* PtTiSr2O6 (I4/m), substitutional bismuth impurity at the platinum site (BiPt), 1/4 substitution: DFT (PBEsol) theoretical energy separation between the highest filled and lowest empty states 0.000 eV